rev-vdW-DF2 run on CH3CHCH adsorbed on Al-terminated Al3Ti(110) finished: net charge of the adsorbed species by Bader analysis = -1.37 e, ΔΦ upon adsorption (1 adsorbate per 1.4 nm²) = -0.32 eV, maximum harmonic vibrational wavenumber of the adsorbate = 3012 1/cm